First-principles data

optB88-vdW run on orthorhombic ZrTiSi₄(010) surface (#38), slab thickness = 7.1 Å finished: density of states within about 0.2 eV of the Fermi level = 0.639 states/eV per atom
PBEsol run on tetragonal Si₃C₂Ge(100) surface (#119), slab thickness = 8.1 Å finished: density of states within about 0.2 eV of the Fermi level = 0.190 states/eV per atom
MS2 run on Au, (111) film, about 7 Å thick, with Pd for the outermost Au (remark: doubtful) finished: density of states within about 0.2 eV of the Fermi level = 1.277 states/eV per atom
LDA run on rhombohedral iron palladium(112̄0) surface (#166), slab thickness = 8.0 Å finished: density of states within about 0.2 eV of the Fermi level = 0.847 states/eV per atom, spin polarisation near the Fermi level = -69.89 %, largest spin moment on one atom = 3.055 μB
PW91 run on PdAgCuIn (P3m1), (11-20) surface, 4.6 Å film (remark: doubtful) finished: density of states within about 0.2 eV of the Fermi level = 0.602 states/eV per atom
PBE+U run on rutile vanadium dioxide(100) surface, slab thickness = 11.5 Å (remark: doubtful: the cells may be in different spin or electronic states, so their differences needn't come from the stated change) finished: density of states within about 0.2 eV of the Fermi level = 0.196 states/eV per atom
r2SCAN run on tetragonal PtCuAl₄ (#97) finished: density of states within about 0.2 eV of the Fermi level = 0.369 states/eV per atom
PBEsol run on tetragonal MnAu₄(110) surface (#87), slab thickness = 4.5 Å finished: density of states within about 0.2 eV of the Fermi level = 0.316 states/eV per atom, spin polarisation near the Fermi level = -29.23 %, largest spin moment on one atom = 3.964 μB
r2SCAN run on 3R-tantalum disulfide (#160) finished: density of states within about 0.2 eV of the Fermi level = 0.707 states/eV per atom, mean Fermi velocity = 2.836 10⁵ m/s
PBEsol run on tetragonal WSi2 (I4/mmm), (001) surface, 15.7 Å film finished: density of states within about 0.2 eV of the Fermi level = 0.370 states/eV per atom
PW91 run on LaCu2In, (110) film, about 7 Å thick finished: density of states within about 0.2 eV of the Fermi level = 0.640 states/eV per atom
r2SCAN+D3(BJ) run on TaNbC2 (P4/mmm), (110) surface, 6.7 Å film (remark: doubtful) finished: density of states within about 0.2 eV of the Fermi level = 0.368 states/eV per atom
r2SCAN run on tetragonal ZrGa₃(100) surface (#139), slab thickness = 7.8 Å finished: density of states within about 0.2 eV of the Fermi level = 0.611 states/eV per atom
PBEsol run on trigonal CoZnTe₂(101̄0) surface (#164), slab thickness = 10.9 Å finished: density of states within about 0.2 eV of the Fermi level = 0.517 states/eV per atom
LDA run on B1 indium nitride(001) surface, slab thickness = 14.0 Å finished: density of states within about 0.2 eV of the Fermi level = 0.079 states/eV per atom
PBEsol run on tetragonal MnCoAl₂ (#123) finished: density of states within about 0.2 eV of the Fermi level = 0.470 states/eV per atom, mean Fermi velocity = 3.628 10⁵ m/s, spin polarisation near the Fermi level = -3.20 %, largest spin moment on one atom = 2.111 μB
LDA run on hexagonal titanium aluminide(112̄0) surface (#187), slab thickness = 8.6 Å finished: density of states within about 0.2 eV of the Fermi level = 0.972 states/eV per atom
PBEsol run on NiAs-type SnCu(101̄0) surface, slab thickness = 3.6 Å (remark: doubtful) finished: density of states within about 0.2 eV of the Fermi level = 0.500 states/eV per atom
PBEsol run on orthorhombic TiWGe₂Si₂(110) surface (#22), slab thickness = 8.2 Å finished: density of states within about 0.2 eV of the Fermi level = 0.583 states/eV per atom
PBE run on monoclinic Ta₂WMo₂ (#8) finished: density of states within about 0.2 eV of the Fermi level = 0.544 states/eV per atom
PBEsol run on body-centered cubic vanadium finished: density of states within about 0.2 eV of the Fermi level = 1.702 states/eV per atom, mean Fermi velocity = 4.105 10⁵ m/s
optB88-vdW run on HfTiGeSi3 (C2) finished: density of states within about 0.2 eV of the Fermi level = 0.349 states/eV per atom
PBE run on monoclinic Ni₃Ga₄(001) surface (#12), slab thickness = 13.7 Å finished: density of states within about 0.2 eV of the Fermi level = 0.501 states/eV per atom
PBE run on tetragonal NiRu(101) surface (#123), slab thickness = 17.0 Å finished: density of states within about 0.2 eV of the Fermi level = 1.481 states/eV per atom